First-principles data

| Compound | Space group | Theory | Result |
|---|---|---|---|
| rhombohedral TiRhIr₂Al₄ | R-3m | DFT-r2SCAN | n(Al 3p) per atom summed over filled states 2.1; occupied Al 3p band center relative to the Fermi level -4.60 eV |
| monoclinic Rb₂BiCo₃F₁₂ | C2/m | r²SCAN+U | n(Rb 4p) per atom summed over filled states 6.0; band center ε_4p − E_VBM of occupied Rb states -9.56 eV; n(Bi 6s) per atom summed over filled states 1.9; band center ε_6s − E_VBM of occupied Bi states -8.84 eV; n(Bi 6p) per atom summed over filled states 0.9; band center ε_6p − E_VBM of occupied Bi states -5.29 eV |
| monoclinic Y₂OI₃ | C2/m | r²SCAN+rVV10 | n(Y 4d) per atom summed over filled states 1.6; band center ε_4d − E_VBM of occupied Y states -3.86 eV; n(O 2p) per atom summed over filled states 4.9; band center ε_2p − E_VBM of occupied O states -5.64 eV; n(I 5p) per atom summed over filled states 5.3; band center ε_5p − E_VBM of occupied I states -3.79 eV |
| cubic Ba₂LaFeO₆ | Fm-3m | r²SCAN+U | n(Ba 5p) per atom summed over filled states 5.9; band center ε_5p − E_VBM of occupied Ba states -10.89 eV; n(La 5d) per atom summed over filled states 1.4; band center ε_5d − E_VBM of occupied La states -2.51 eV; n(La 4f) per atom summed over filled states 0.3; band center ε_4f − E_VBM of occupied La states -1.46 eV |